| Formula | Symmetry | System | Theory | Remark | Defect formation energy [eV] |
|---|---|---|---|---|---|
| U4Re7Si6 | #229 | neutral Si monovacancy (V_Si), 34-atom supercell, elemental reference states | DFT-r2SCAN | - | 3.84 |
| Sc5Sb4Se | Immm | neutral Se-on-Sb antisite (site 2 of 2), 30-atom cell, from the pure elements | OFR2 | doubtful: it includes the strain energy of another functional's geometry | -1.16 |
| CeNi2P2 | #139 | neutral Ni on the P site (Ni_P), 25-atom supercell, elemental reference states | DFT-PBEsol | - | 1.54 |
| Sr2YRh4Sb3 | #115 | neutral Sr self-interstitial (Sr_i), 30-atom supercell, elemental reference states | r2SCAN+SOC | doubtful: it includes the strain energy of another functional's geometry | 3.24 |
| Sr3CaZn2 | P4/mmm | neutral Sr vacancy (14-fold site), 24-atom cell, from the pure elements | r2SCAN+SOC | - | 2.09 |
| WTiSiGe3 | #5 | neutral Ge monovacancy (V_Ge) (next to 7 Ge, 2 Si, 2 Ti and 3 W), 36-atom supercell, elemental reference states | DFT-PBEsol | - | 0.85 |
| Hf3TiSe4Te4 | #156 | neutral Te monovacancy (V_Te) (site 1 of 4), 36-atom supercell, elemental reference states | BEEF-vdW | doubtful: it includes the strain energy of another functional's geometry | 1.47 |
| H8CdC4N6S4 | P-1 | neutral S interstitial, 46-atom cell, from the pure elements | SCAN+rVV10 | doubtful: it includes the strain energy of another functional's geometry | 1.28 |
| La2Y4Sn3O2 | #139 | neutral Y on the Sn site (Y_Sn) (8-fold site), 33-atom supercell, elemental reference states | MACE-MPA-0 (machine-learned potential) | - | 5.45 |
| Sr2MgAg4Ga3 | #115 | neutral Mg on the Ag site (Mg_Ag) (site 1 of 3), 30-atom supercell, elemental reference states | DFT-HSE06 | doubtful: it includes the strain energy of another functional's geometry | 0.01 |
| Hf4InGa | #124 | neutral In on the Ga site (In_Ga), 24-atom supercell, elemental reference states | DFT-r2SCAN | - | 1.15 |
| GaAlSeS | #164 | neutral Ga on the Al site (Ga_Al), 32-atom supercell, elemental reference states | r2SCAN+D3(BJ) | - | 0.26 |